Simulation summary

Within DFT (PBEsol), Au self-diffusion along the Σ7 (321)[-111] symmetric tilt grain boundary in fcc Au (remark: the same calculation in r2SCAN missed its lab check; may depend on the cell's width) is found to have an activation energy difference relative to bulk diffusion, along the easiest direction of -0.66 eV.